Relaxed structures from a DFT study of interstitial P in Ge4Se3S (P-1)

They can include metastable forms and reference structures, such as a clean host or a free molecule. Learned potentials proposed many of the starting structures, and made any amorphous part.

A periodic cell (Ge32PS8Se24, charge +3), relaxed in r2SCAN+rVV10 with forces of up to 0.17 eV/Å left:
65
Lattice="-11.7588 0.0165 -0.0215 3.5389 -2.9523 -10.8487 -3.7098 -11.5476 0.0072" pbc="T T T"
Ge -11.885 -13.318 -9.721
Ge 1.134 -4.64 -9.74
Ge -1.118 -7.571 -9.589
Ge -5.913 -13.385 -9.547
Ge -9.318 -10.574 -9.455
Ge -3.458 -10.557 -9.424
Ge -6.972 -7.7 -9.428
Se -8.414 -13.788 -9.252
Se -2.619 -13.685 -9.302
Se -9.46 -8.032 -9.258
Se -3.616 -7.977 -9.275
Se -1.319 -5.052 -9.259
Ge -4.515 -4.748 -9.345
Se -5.979 -10.86 -9.207
Se -0.103 -10.847 -9.244
Se -7.072 -5.151 -9.112
S -10.215 -5.061 -7.283
S -8.88 -10.921 -7.075
S -3.026 -10.848 -7.056
Se -0.695 -7.933 -7.068
Se -7.722 -2.082 -7.109
Se -6.576 -7.935 -6.952
S -4.132 -5.098 -6.996
Ge -8.071 -4.444 -7.044
Se -1.791 -2.161 -7.027
Ge -8.804 -13.323 -6.752
Ge -9.962 -7.506 -6.799
Ge -2.975 -13.28 -6.74
Ge -6.502 -10.507 -6.712
Ge -0.653 -10.457 -6.734
Ge -4.052 -7.524 -6.722
Ge -1.727 -4.699 -6.713
P -7.685 -4.73 -4.708
Ge -12.678 -12.537 -4.155
Ge -4.307 -9.753 -4.167
Ge -2.977 -1.283 -4.247
Ge -10.318 -9.618 -4.14
Ge -1.986 -6.987 -4.137
Ge -5.258 -4 -4.143
Ge 0.068 -3.936 -4.125
Se -4.24 -12.284 -3.868
Se -10.188 -12.175 -3.878
Se -11.258 -6.436 -3.886
S -1.922 -9.408 -3.816
S -7.879 -9.196 -3.827
Se -5.197 -6.561 -3.764
S -2.672 -3.656 -3.788
Ge -7.606 -6.907 -3.719
S -9.074 -3.56 -3.707
Se -5.864 -3.555 -1.675
Se -9.405 -0.697 -1.65
Se -3.546 -0.676 -1.725
Se -4.835 -9.4 -1.628
Se -10.793 -9.283 -1.648
Se -2.316 -6.524 -1.603
Se -11.705 -3.558 -1.607
Se -8.316 -6.479 -1.473
Ge -13.291 -9.704 -1.435
Ge -7.36 -9.716 -1.366
Ge -10.943 -6.771 -1.369
Ge -2.454 -3.963 -1.37
Ge -6.035 -1.014 -1.385
Ge -0.149 -1.044 -1.361
Ge -4.778 -6.906 -1.15
Ge -8.252 -3.98 -0.973

A periodic cell (Ge72PS18Se54, charge +3), relaxed in r2SCAN+rVV10:
145
Lattice="7.2487 8.5952 -10.8559 7.1351 8.7137 10.8612 10.3895 -8.62 10.8881" pbc="T T T"
S 5.477 6.458 -7.019
Ge 10.375 9.727 -6.698
Ge 7.859 6.807 -6.642
Ge 7.597 4.611 -4.108
Ge 10.029 7.587 -4.1
Ge 12.365 10.407 -4.082
Se 10.112 5.038 -3.802
S 12.415 7.979 -3.767
Se 9.049 10.787 -3.739
Se 12.926 5.113 -1.676
Se 10.609 2.144 -1.643
Se 4.722 2.168 -1.641
Se 7.134 5.045 -1.605
Se 9.508 7.919 -1.604
Se 11.952 10.856 -1.577
Ge 13.954 1.858 -1.456
Ge 8.077 1.835 -1.402
Ge 2.193 1.853 -1.448
Ge 6.99 7.572 -1.366
Ge 12.738 7.67 -1.393
Ge 11.827 13.39 -1.359
Ge 4.631 4.694 -1.333
Ge 10.412 4.666 -1.302
Ge 9.455 10.452 -1.235
Ge 13.984 4.325 0.627
Ge 16.331 7.123 0.653
Ge 6.055 1.069 1.4
Ge 11.968 1.074 1.374
Ge 10.784 6.866 1.362
Ge 13.23 9.774 1.438
Ge 15.617 12.628 1.398
Ge 17.862 0.858 1.46
Se 17.876 3.425 1.454
Ge 8.468 3.942 1.461
Se 13.918 6.736 1.46
Se 15.345 0.699 1.642
Se 11.746 3.611 1.625
Se 16.596 9.463 1.591
Se 3.547 0.697 1.667
Se 9.464 0.676 1.653
Se 5.934 3.6 1.727
Se 8.277 6.474 1.66
Se 10.718 9.401 1.661
Se 13.104 12.315 1.667
Se 15.546 15.163 1.718
P 16.179 4.631 2.414
S 4.132 -2.224 3.834
S 8.936 3.551 3.829
S 7.817 9.352 3.841
S 13.676 9.386 3.817
S 10.012 -2.204 3.866
Se 6.481 0.718 3.895
Se 12.414 0.763 3.872
S 3.024 3.572 3.87
Se 17.145 6.233 3.874
Se 11.18 6.532 3.867
Se 16.052 12.229 3.907
Se 18.22 0.749 3.969
S 15.136 3.556 3.954
Ge 6.512 -1.833 4.14
Ge 14.966 0.981 4.118
Ge 9.014 1.125 4.131
Ge 11.309 3.989 4.137
Ge 7.873 6.925 4.149
Ge 13.7 6.966 4.067
Ge 16.061 9.669 4.105
Ge 18.568 12.655 4.141
Ge 12.404 -1.809 4.176
Ge 5.413 3.973 4.212
Ge 10.202 9.738 4.165
Ge 12.671 12.73 4.166
Ge 17.072 4.122 5.42
Ge 6.307 -4.077 6.516
Ge 12.095 -3.991 6.724
Ge 8.731 -1.054 6.67
Ge 10.981 1.816 6.741
Ge 7.614 4.749 6.729
Ge 12.399 10.548 6.731
Ge 18.25 10.532 6.724
Ge 14.545 -1.023 6.765
Ge 13.349 4.761 6.779
Ge 9.902 7.584 6.755
Ge 21.659 7.581 6.805
Ge 15.752 7.684 6.809
Ge 16.931 1.731 6.934
Ge 19.413 4.715 6.932
Se 8.776 -3.585 6.999
Se 7.645 2.195 7.04
Se 13.518 2.231 7.029
Se 12.437 7.988 6.994
Se 18.278 7.966 7.015
S 20.653 10.863 7.039
Se 14.608 -3.555 7.06
S 16.938 -0.669 7.138
S 11.065 -0.626 7.063
S 9.997 5.152 7.075
S 14.785 10.887 7.082
S 21.757 5.144 7.152
S 15.791 5.182 7.187
Se 9.232 -6.47 9.19
Se 11.653 -3.537 9.217
Se 8.071 -0.599 9.228
Se 13.98 -0.644 9.246
Se 10.565 2.253 9.237
Se 7.092 5.112 9.226
Se 12.942 5.125 9.241
Se 9.472 8.024 9.252
Se 15.334 8.001 9.282
Se 21.189 8.045 9.291
Ge 11.48 -1.011 9.416
Se 16.437 2.204 9.361
Ge 10.406 4.795 9.45
Se 18.838 5.105 9.355
Ge 9.183 -3.968 9.468
Ge 13.884 1.89 9.538
Ge 8.052 1.983 9.545
Ge 6.975 7.646 9.521
Ge 12.81 7.671 9.502
Ge 18.679 7.679 9.534
Ge 16.35 4.717 9.621
Ge 15.37 -1.77 12.249
Ge 11.909 1.052 12.298
Ge 14.28 3.997 12.296
Ge 20.149 4.009 12.279
Ge 22.575 6.844 12.34
Ge 10.822 6.869 12.335
Ge 13.18 -4.722 12.398
Ge 17.782 1.086 12.361
Ge 16.725 6.852 12.36
Se 12.853 -2.209 12.478
Se 11.783 3.595 12.525
Se 17.635 3.631 12.549
Se 14.186 6.536 12.542
Se 15.248 0.769 12.551
Se 20.05 6.549 12.557
S 12.318 0.636 14.661
Se 15.706 -2.101 14.765
Se 14.683 3.639 14.799
Se 20.542 3.675 14.779
Ge 12.522 -1.785 14.941
Ge 14.707 1.056 15.032
Ge 17.238 4.069 15.041
Ge 16.913 1.909 17.562
Se 16.928 -0.635 17.907
S 19.287 2.297 17.933

A periodic cell (Ge32PS8Se24, charge +2, atomic moments summing to 0.6 μB), relaxed in r2SCAN+rVV10:
65
Lattice="-11.7588 0.0165 -0.0215 3.5389 -2.9523 -10.8487 -3.7098 -11.5476 0.0072" pbc="T T T"
Ge -5.987 -13.329 -9.733
Ge -4.713 -4.673 -9.696
Ge -11.788 -13.4 -9.587
Ge -6.955 -7.587 -9.596
Ge -9.336 -10.576 -9.497
Ge -3.424 -10.604 -9.454
Ge -1.073 -7.72 -9.386
Se -2.527 -13.846 -9.26
Se -8.475 -13.717 -9.31
Se -5.977 -10.831 -9.283
Ge 1.369 -4.812 -9.299
Se -0.105 -10.881 -9.216
Se -3.547 -8.07 -9.224
Se -9.439 -8.029 -9.218
Se -7.182 -5.067 -9.246
Se -1.182 -5.166 -9.101
S -4.283 -5.081 -7.225
Se -1.835 -2.065 -7.163
S -2.987 -10.975 -7.065
S -8.892 -10.854 -7.118
Se -6.57 -7.926 -7.083
Se -7.668 -2.151 -7.067
S -10.037 -5.053 -6.957
Ge -2.12 -4.438 -6.983
Se -0.733 -7.976 -6.909
Ge -2.934 -13.371 -6.755
Ge -8.848 -13.262 -6.765
Ge -6.52 -10.462 -6.77
Ge -12.364 -10.548 -6.72
Ge -4.079 -7.518 -6.736
Ge -7.614 -4.678 -6.701
Ge -10.047 -7.421 -6.347
P -1.855 -4.599 -4.622
Ge -6.841 -12.504 -4.187
Ge -4.278 -9.82 -4.169
Ge -8.928 -1.284 -4.199
Ge -10.215 -9.747 -4.147
Ge -7.908 -6.962 -4.095
Ge -11.228 -3.994 -4.097
Ge -5.853 -3.949 -4.146
Ge -2.006 -7.056 -4.041
Se -10.169 -12.279 -3.899
Se -11.209 -6.577 -3.894
Se -5.421 -6.454 -3.876
Se -4.336 -12.351 -3.849
S -1.906 -9.587 -3.775
S -7.834 -9.375 -3.825
S -8.605 -3.681 -3.831
S -3.301 -3.416 -3.805
Se -10.735 -9.414 -1.651
Se -4.886 -9.366 -1.693
Se -9.423 -0.818 -1.668
Se -3.554 -0.706 -1.666
Se -2.422 -6.608 -1.583
Se -8.276 -6.509 -1.607
Se -11.749 -3.667 -1.629
Se -5.863 -3.57 -1.609
Ge -13.278 -9.814 -1.421
Ge -7.392 -9.722 -1.445
Ge -4.957 -6.857 -1.357
Ge -8.386 -3.94 -1.419
Ge -6.05 -1.039 -1.395
Ge -10.755 -6.908 -1.28
Ge -0.17 -1.158 -1.335
Ge -2.305 -4.243 -0.605

A periodic cell (Ge32PS8Se24, charge +2, atomic moments summing to 0.6 μB), relaxed in r2SCAN+rVV10 with forces of up to 0.13 eV/Å left:
65
Lattice="-11.7588 0.0165 -0.0215 3.5389 -2.9523 -10.8487 -3.7098 -11.5476 0.0072" pbc="T T T"
P -3.802 -6.118 -10.279
Ge -11.737 -13.399 -9.59
Ge -3.502 -10.616 -9.579
Ge -5.823 -13.534 -9.542
Ge -9.291 -10.546 -9.463
Ge -6.946 -7.609 -9.497
Ge -0.884 -7.688 -9.433
Ge 1.415 -4.754 -9.389
Se -2.486 -13.762 -9.264
Se -5.967 -10.973 -9.258
Se -8.37 -13.915 -9.209
Se -0.052 -10.882 -9.245
Se -9.43 -8.01 -9.228
Se -1.102 -5.149 -9.221
Se -7.236 -5.094 -9.073
Se -3.441 -7.938 -8.955
Ge -4.906 -4.712 -8.837
S -3 -10.835 -7.182
S -8.856 -10.884 -7.076
Se -6.554 -7.995 -6.985
Se -0.585 -7.991 -6.964
S -10.089 -5.078 -7
Se -1.695 -2.226 -7.047
Se -7.648 -2.112 -7.043
Ge -2.91 -13.241 -6.77
Ge -0.606 -10.548 -6.757
S -4.027 -5.112 -6.788
Ge -6.464 -10.545 -6.73
Ge -9.855 -7.52 -6.683
Ge -1.528 -4.738 -6.706
Ge -8.854 -13.257 -6.618
Ge -7.788 -4.591 -6.425
Ge -4.17 -7.504 -6.178
Ge -5.322 -3.965 -4.333
Ge -12.714 -12.633 -4.232
Ge -10.197 -9.729 -4.161
Ge 0.379 -4.004 -4.192
Ge -3.058 -1.161 -4.154
Ge -4.292 -9.765 -4.098
Ge -7.9 -6.96 -4.14
Ge -1.985 -6.974 -4.055
S -8.982 -3.538 -4.061
Se -10.165 -12.273 -3.915
Se -4.253 -12.288 -3.855
Se -5.372 -6.519 -3.872
S -7.805 -9.359 -3.815
S -1.918 -9.383 -3.765
Se -11.247 -6.522 -3.837
S -2.972 -3.578 -3.822
Se -5.898 -3.647 -1.919
Se -10.71 -9.39 -1.661
Ge -8.424 -3.94 -1.655
Se -11.766 -3.603 -1.696
Se -9.366 -0.752 -1.687
Se -3.523 -0.69 -1.671
Se -4.841 -9.371 -1.639
Se -8.306 -6.452 -1.62
Se -2.409 -6.474 -1.591
Ge -13.216 -9.765 -1.421
Ge -7.373 -9.708 -1.446
Ge -2.541 -3.926 -1.428
Ge -6.018 -1.137 -1.434
Ge -0.097 -1.099 -1.351
Ge -10.818 -6.867 -1.315
Ge -4.894 -6.858 -1.302

A periodic cell (Ge32PS8Se24, charge +1), relaxed in r2SCAN+rVV10 with forces of up to 0.12 eV/Å left:
65
Lattice="-11.7588 0.0165 -0.0215 3.5389 -2.9523 -10.8487 -3.7098 -11.5476 0.0072" pbc="T T T"
Ge -4.842 -4.458 -10.191
Ge -11.831 -13.357 -9.53
Ge -5.917 -13.404 -9.487
Ge -1.101 -7.704 -9.479
Ge -6.994 -7.519 -9.548
Ge -3.502 -10.576 -9.387
Ge -9.35 -10.37 -9.385
Ge 1.226 -4.778 -9.442
Se -2.566 -13.745 -9.265
Se -9.51 -7.8 -9.272
Se -1.303 -5.178 -9.298
Se -8.431 -13.653 -9.23
Se -0.135 -10.854 -9.214
Se -3.595 -8.047 -9.202
Se -7.153 -5.004 -9.231
Se -6.015 -10.905 -9.119
S -3.876 -5.322 -7.136
S -10.413 -4.975 -7.068
S -3.03 -10.916 -7.025
S -9.078 -10.477 -7.037
Se -0.678 -8.003 -6.969
Se -6.527 -7.879 -7.024
Se -1.698 -2.301 -6.99
Se -7.65 -2.139 -6.952
Ge -2.934 -13.339 -6.783
Ge -1.275 -4.83 -6.751
Ge -8.729 -13.193 -6.718
Ge -0.636 -10.536 -6.729
Ge -4.022 -7.721 -6.684
Ge -9.966 -7.369 -6.734
Ge -7.619 -4.778 -6.725
Ge -6.72 -10.393 -6.645
P -5.286 -4.111 -6.267
Ge -8.848 -1.299 -4.622
Ge -10.283 -9.702 -4.161
Ge -11.308 -4.029 -4.189
Ge -4.342 -9.819 -4.104
Ge -2.012 -7.019 -4.105
Ge -7.941 -6.897 -4.103
Ge -3.045 -1.228 -4.141
Se -10.129 -12.279 -3.959
Ge -5.027 -4.301 -3.922
S -8.89 -3.662 -3.948
Se -4.268 -12.355 -3.77
S -7.89 -9.293 -3.8
Se -11.248 -6.554 -3.805
S -1.972 -9.425 -3.733
Se -5.316 -6.671 -3.71
S -2.863 -3.665 -3.646
Se -5.973 -3.565 -1.798
Se -3.602 -0.657 -1.652
Se -10.763 -9.39 -1.627
Se -4.884 -9.446 -1.592
Se -2.39 -6.559 -1.552
Se -8.339 -6.418 -1.593
Ge -8.524 -3.896 -1.581
Se -11.733 -3.636 -1.638
Se -9.462 -0.683 -1.638
Ge -6.079 -1.005 -1.489
Ge -13.291 -9.692 -1.364
Ge -7.434 -9.675 -1.412
Ge -10.834 -6.853 -1.276
Ge -0.184 -1.128 -1.255
Ge -2.449 -4.051 -1.174
Ge -4.874 -6.951 -1.14

A periodic cell (Ge72PS18Se54, atomic moments summing to 0.7 μB), relaxed in r2SCAN+rVV10:
145
Lattice="7.2487 8.5952 -10.8559 7.1351 8.7137 10.8612 10.3895 -8.62 10.8881" pbc="T T T"
S 5.56 6.343 -7.209
Se 7.863 9.261 -7.169
Ge 7.955 6.709 -7.07
S 7.509 7.204 -4.541
Ge 7.546 4.634 -4.13
Ge 13.42 4.598 -4.096
Ge 10.023 7.582 -4.097
Se 10.106 5.02 -3.885
S 12.563 7.905 -3.743
Se 4.738 2.144 -1.681
Se 11.896 10.81 -1.659
Se 10.6 2.139 -1.618
Se 13.003 5.026 -1.597
Se 7.122 5.06 -1.619
Se 9.481 7.923 -1.637
Ge 2.207 1.831 -1.477
Ge 11.768 13.354 -1.473
Ge 8.068 1.767 -1.437
Ge 13.944 1.788 -1.436
Ge 4.621 4.669 -1.358
Ge 10.492 4.677 -1.384
Ge 12.899 7.575 -1.406
Ge 9.396 10.468 -1.362
Ge 7.034 7.532 -1.047
Ge 6.096 1.017 1.326
Ge 17.824 1.034 1.254
Ge 15.673 12.505 1.28
Se 15.604 15.062 1.311
Ge 11.957 1.004 1.361
Ge 8.531 3.853 1.441
Ge 10.892 6.764 1.368
Ge 16.754 6.766 1.383
Ge 13.296 9.621 1.408
Ge 14.396 3.852 1.455
Se 3.594 0.632 1.579
Se 9.454 0.637 1.649
Se 15.323 0.637 1.616
Se 5.999 3.548 1.641
Se 17.737 3.555 1.638
Se 10.771 9.302 1.649
Se 13.161 12.163 1.561
Se 11.864 3.539 1.666
Se 8.394 6.386 1.687
Se 14.25 6.39 1.661
Se 16.649 9.308 1.67
S 4.117 -2.251 3.722
S 10.035 -2.266 3.813
Se 6.478 0.667 3.833
S 3.07 3.481 3.787
S 8.954 3.488 3.806
S 14.837 3.479 3.819
Se 5.412 6.43 3.848
S 7.871 9.281 3.807
S 13.731 9.292 3.787
Se 10.209 12.225 3.827
Se 16.04 12.257 3.811
Se 12.378 0.657 3.857
Se 11.296 6.437 3.859
Se 17.163 6.426 3.876
Ge 12.748 12.637 4.045
Ge 6.493 -1.882 4.124
Ge 12.419 -1.893 4.141
Ge 3.118 1.047 4.065
Ge 14.913 1.045 4.124
Ge 9.005 1.065 4.137
Ge 5.451 3.865 4.128
Ge 11.337 3.879 4.147
Ge 17.218 3.868 4.142
Ge 13.815 6.863 4.143
Ge 10.255 9.672 4.134
Ge 16.103 9.703 4.143
Ge 18.56 12.651 4.117
Ge 19.679 6.846 4.157
Ge 7.925 6.859 4.176
Ge 8.619 -1.038 6.749
Ge 5.15 1.684 6.733
Ge 10.971 1.758 6.728
Ge 7.59 4.716 6.68
Ge 13.484 4.731 6.715
Ge 19.32 4.717 6.738
Ge 9.925 7.543 6.7
Ge 12.505 10.465 6.707
Ge 12.073 -3.993 6.76
Ge 15.754 7.595 6.809
Ge 18.239 10.513 6.752
Ge 14.391 -1.017 6.889
Ge 16.748 1.94 6.878
Se 8.698 -3.596 7.016
Se 14.602 -3.552 7.04
Se 7.653 2.161 7.011
Se 13.505 2.169 7.022
Se 19.309 2.165 7.043
S 9.967 5.116 7.036
Se 12.444 7.923 7.011
Se 6.557 7.953 6.962
Se 18.295 7.966 7.029
S 11.008 -0.654 7.084
S 15.848 5.14 7.092
S 21.707 5.085 7.054
S 14.853 10.706 7.075
S 20.628 10.88 7.067
P 16.638 -0.404 7.594
Se 7.049 5.073 9.147
Se 9.224 -6.489 9.196
Se 11.603 -3.54 9.244
Se 10.545 2.226 9.223
Se 12.927 5.066 9.203
Se 18.786 5.087 9.226
Se 9.479 8.007 9.175
Se 21.23 7.964 9.233
Se 8.182 -0.711 9.255
Se 13.868 -0.642 9.321
Se 16.336 2.314 9.348
Se 15.362 7.94 9.32
Ge 10.395 4.766 9.403
Ge 9.106 -3.958 9.509
Ge 11.341 -1.002 9.462
Ge 8.05 1.828 9.519
Ge 13.811 1.918 9.538
Ge 16.248 4.845 9.467
Ge 6.977 7.612 9.476
Ge 12.842 7.599 9.517
Ge 18.722 7.621 9.516
Ge 15.394 -1.832 12.246
Ge 20.166 3.945 12.222
Ge 14.292 3.955 12.229
Ge 10.893 6.812 12.188
Ge 22.59 6.809 12.21
Ge 13.023 -4.746 12.309
Ge 11.922 1.037 12.317
Ge 17.813 1.022 12.328
Ge 16.735 6.81 12.304
Se 12.889 -2.21 12.528
Se 11.785 3.577 12.494
Se 17.661 3.572 12.512
Se 14.209 6.486 12.517
Se 20.071 6.481 12.509
Se 15.292 0.695 12.561
S 12.366 0.678 14.682
Se 14.698 3.611 14.725
Ge 14.743 1.063 15.037
Ge 17.227 4.024 14.999
Ge 14.417 -1.079 17.595
Ge 16.897 1.887 17.572
S 19.279 2.297 17.915

A periodic cell (Ge72PS18Se54, charge -1), relaxed in r2SCAN+rVV10:
145
Lattice="7.2487 8.5952 -10.8559 7.1351 8.7137 10.8612 10.3895 -8.62 10.8881" pbc="T T T"
S 5.538 6.393 -7.016
Se 7.908 9.321 -7.001
Ge 7.93 6.772 -6.718
Ge 7.564 4.628 -4.113
Ge 13.425 4.609 -4.114
Ge 10.007 7.612 -4.097
Ge 12.318 10.421 -4.093
Se 10.087 5.047 -3.846
S 12.395 7.99 -3.783
Se 4.687 2.181 -1.645
Se 10.581 2.169 -1.614
Se 7.129 5.066 -1.623
Se 12.994 5.078 -1.625
Se 9.497 7.926 -1.587
Se 11.918 10.841 -1.581
Ge 8.062 1.83 -1.416
Ge 2.164 1.851 -1.44
Ge 13.939 1.853 -1.37
Ge 4.605 4.71 -1.352
Ge 6.969 7.604 -1.405
Ge 12.84 7.619 -1.417
Ge 10.48 4.708 -1.344
Ge 11.784 13.386 -1.306
Ge 9.41 10.451 -1.233
Ge 6.169 0.962 1.335
Ge 17.832 1.035 1.402
Ge 11.938 1.051 1.371
Ge 8.631 3.889 1.418
Ge 10.875 6.827 1.385
Ge 16.75 6.8 1.414
Ge 15.649 12.572 1.382
Se 6.124 3.515 1.541
Ge 14.347 3.904 1.46
Ge 13.302 9.678 1.479
Se 3.643 0.562 1.557
Se 11.817 3.588 1.598
Se 14.227 6.462 1.636
Se 16.64 9.34 1.648
Se 9.43 0.667 1.66
Se 15.323 0.691 1.693
Se 17.756 3.564 1.68
Se 8.372 6.433 1.65
Se 10.773 9.354 1.688
Se 13.141 12.223 1.679
Se 15.588 15.101 1.656
P 3.372 3.302 3.279
S 4.157 -2.259 3.79
S 8.975 3.539 3.8
S 14.63 3.585 3.8
Se 5.392 6.418 3.85
S 7.843 9.297 3.843
S 13.749 9.304 3.837
S 10.023 -2.23 3.854
Se 6.476 0.711 3.858
Se 12.326 0.716 3.884
Se 11.29 6.468 3.878
Se 17.127 6.489 3.919
Se 16.085 12.23 3.876
Se 10.186 12.254 3.901
Ge 3.221 0.985 4.018
Ge 5.627 3.859 4.003
Ge 6.515 -1.852 4.149
Ge 11.38 3.909 4.108
Ge 7.907 6.868 4.142
Ge 13.821 6.871 4.134
Ge 16.147 9.677 4.14
Ge 12.404 -1.828 4.208
Ge 9.009 1.133 4.153
Ge 14.831 1.228 4.17
Ge 17.249 3.911 4.184
Ge 10.229 9.697 4.172
Ge 12.714 12.677 4.171
S 19.789 4.322 4.587
Ge 12.068 -3.988 6.714
Ge 8.645 -1.005 6.745
Ge 10.991 1.805 6.744
Ge 9.899 7.56 6.742
Ge 12.373 10.531 6.738
Ge 14.546 -1.004 6.77
Ge 16.864 1.808 6.83
Ge 13.5 4.749 6.76
Ge 7.551 4.773 6.759
Ge 15.824 7.526 6.761
Ge 21.626 7.539 6.837
Ge 18.261 10.497 6.764
Se 8.697 -3.56 7.03
Se 14.588 -3.565 7.031
Se 7.608 2.221 7.024
Se 12.427 7.98 7.028
S 11.036 -0.618 7.074
S 16.928 -0.631 7.116
Se 13.522 2.199 7.053
Ge 19.275 4.772 7.106
S 9.949 5.137 7.066
S 15.884 5.114 7.142
Se 18.339 7.941 7.082
S 14.755 10.915 7.082
S 20.641 10.9 7.106
Se 19.38 2.208 7.185
S 21.685 5.129 7.252
Se 11.602 -3.513 9.204
Se 8.12 -0.657 9.233
Se 10.542 2.242 9.234
Se 12.922 5.106 9.237
Se 9.467 8.013 9.23
Se 9.215 -6.429 9.264
Se 13.997 -0.676 9.261
Se 16.411 2.228 9.328
Se 7.054 5.115 9.264
Se 15.353 7.999 9.251
Se 21.218 8.025 9.329
Ge 11.463 -0.978 9.447
Ge 10.388 4.787 9.435
Ge 9.104 -3.892 9.535
Ge 8.033 1.878 9.523
Ge 6.962 7.65 9.531
Ge 12.842 7.635 9.525
Ge 13.902 1.854 9.57
Ge 16.236 4.771 9.551
Se 18.768 5.13 9.603
Ge 18.703 7.681 9.621
Ge 12.963 -4.669 11.937
Ge 14.275 3.994 12.231
Ge 15.363 -1.794 12.256
Ge 11.926 1.117 12.334
Ge 20.15 3.986 12.279
Ge 10.887 6.74 12.275
Ge 16.739 6.836 12.343
Ge 17.781 1.05 12.374
Se 11.752 3.669 12.448
Ge 22.615 6.86 12.376
Se 12.861 -2.184 12.519
Se 14.212 6.525 12.522
Se 15.251 0.731 12.566
Se 17.641 3.591 12.597
Se 20.093 6.523 12.604
S 12.263 0.925 14.669
Se 14.676 3.678 14.745
Ge 12.451 -1.77 15.022
Ge 14.611 1.128 15.041
Ge 11.376 4.004 14.957
Ge 17.198 4.059 15.067
Ge 16.856 1.916 17.63
Se 16.919 -0.636 17.919
S 19.247 2.308 17.936

A periodic cell (Ge72PS18Se54, charge +1), relaxed in r2SCAN+rVV10:
145
Lattice="7.2487 8.5952 -10.8559 7.1351 8.7137 10.8612 10.3895 -8.62 10.8881" pbc="T T T"
Ge 7.775 6.799 -6.709
P 10.184 7.47 -6.223
Ge 7.539 4.639 -4.12
Ge 10.477 7.239 -3.903
Se 10.181 4.867 -3.729
S 12.638 7.892 -3.666
Se 9.502 7.98 -1.801
Se 11.901 10.861 -1.652
Se 10.588 2.105 -1.603
Se 4.687 2.223 -1.632
Se 7.119 5.112 -1.634
Se 13.099 4.997 -1.544
Ge 6.936 7.642 -1.543
Ge 9.399 10.542 -1.452
Ge 13.937 1.824 -1.396
Ge 8.039 1.869 -1.409
Ge 2.154 1.98 -1.404
Ge 11.733 13.409 -1.443
Ge 4.603 4.759 -1.344
Ge 10.597 4.601 -1.164
Ge 13.011 7.533 -1.228
Ge 5.989 1.119 1.365
Ge 11.895 1.06 1.37
Ge 17.765 1.088 1.393
Ge 10.861 6.83 1.388
Ge 16.74 6.866 1.374
Ge 15.632 12.661 1.37
Ge 8.422 3.934 1.469
Ge 14.371 3.921 1.456
Ge 13.286 9.732 1.456
Se 9.381 0.719 1.646
Se 15.242 0.723 1.606
Se 3.465 0.831 1.606
Se 17.67 3.639 1.616
Se 8.34 6.491 1.598
Se 14.222 6.48 1.648
Se 10.754 9.369 1.603
Se 16.622 9.405 1.648
Se 13.128 12.272 1.641
Se 15.447 15.191 1.649
Se 5.896 3.639 1.688
Se 11.825 3.599 1.653
S 4.359 -2.326 3.74
S 9.967 -2.195 3.799
S 15.498 -2.146 3.759
S 8.892 3.598 3.828
S 14.782 3.569 3.818
S 7.823 9.372 3.776
S 13.701 9.359 3.819
Se 6.426 0.738 3.872
Se 12.32 0.714 3.86
Se 18.129 0.791 3.901
Se 11.25 6.51 3.884
Se 17.156 6.504 3.864
Se 16.076 12.297 3.875
Ge 12.403 -1.849 4.068
Ge 14.847 1.129 4.103
Ge 8.961 1.177 4.139
Ge 3.083 1.289 4.1
Ge 11.284 3.95 4.139
Ge 17.182 3.95 4.111
Ge 13.783 6.938 4.136
Ge 7.891 6.959 4.078
Ge 10.204 9.739 4.08
Ge 16.09 9.729 4.136
Ge 12.579 12.845 4.101
Ge 6.741 -1.769 4.171
Ge 5.198 4.108 4.153
Ge 18.608 12.47 4.151
Ge 12.083 -3.969 6.73
Ge 8.714 -0.999 6.74
Ge 14.52 -0.994 6.684
Ge 5.127 1.799 6.726
Ge 10.989 1.818 6.723
Ge 16.849 1.822 6.694
Ge 7.528 4.817 6.726
Ge 13.442 4.789 6.722
Ge 19.317 4.78 6.693
Ge 9.909 7.575 6.704
Ge 15.772 7.583 6.737
Ge 18.275 10.489 6.747
Ge 12.326 10.594 6.732
Ge 6.233 -3.988 6.78
Se 8.754 -3.547 7.032
Se 14.612 -3.543 7.018
S 16.919 -0.619 6.999
Se 13.498 2.245 7.014
Se 19.389 2.214 6.955
Se 7.616 2.253 7.016
Se 12.404 8.024 7.003
Se 18.297 7.954 7.025
S 11.087 -0.6 7.06
S 9.936 5.181 7.051
S 15.819 5.169 7.065
S 21.704 5.158 7.06
S 14.723 10.949 7.069
S 20.651 10.895 7.086
Se 9.213 -6.418 9.237
Se 11.663 -3.504 9.227
Se 14.06 -0.633 9.191
Se 10.529 2.286 9.234
Se 16.426 2.252 9.208
Se 12.905 5.145 9.218
Se 18.794 5.079 9.198
Se 7.008 5.15 9.221
Se 15.311 8.044 9.246
Se 21.217 7.997 9.231
Se 8.224 -0.634 9.26
Se 9.382 8.095 9.268
Ge 11.53 -0.959 9.435
Ge 10.387 4.809 9.409
Ge 16.27 4.784 9.433
Ge 9.154 -3.88 9.541
Ge 8.029 1.905 9.536
Ge 13.928 1.891 9.518
Ge 18.709 7.617 9.534
Ge 6.833 7.678 9.527
Ge 12.819 7.672 9.485
Ge 10.503 7.164 11.552
Ge 15.319 -1.671 12.187
Ge 20.086 4.021 12.191
Ge 14.252 4.054 12.226
Ge 12.947 -4.499 12.304
Ge 17.767 1.121 12.295
Ge 11.906 1.171 12.295
Ge 16.676 6.89 12.293
Ge 22.449 6.872 12.282
Se 12.786 -1.926 12.377
Se 19.905 6.552 12.406
Se 15.248 0.84 12.496
Se 11.735 3.733 12.503
Se 17.591 3.654 12.482
Se 14.149 6.578 12.523
S 12.312 0.835 14.65
S 13.223 -4.519 14.656
Se 15.764 -1.996 14.703
Se 14.656 3.726 14.728
Se 20.494 3.653 14.701
Ge 12.452 -1.735 14.904
Ge 14.67 1.172 14.995
Ge 17.185 4.111 14.985
Ge 14.4 -1.008 17.582
Ge 16.873 1.956 17.607
Se 16.932 -0.598 17.899
S 19.264 2.32 17.959
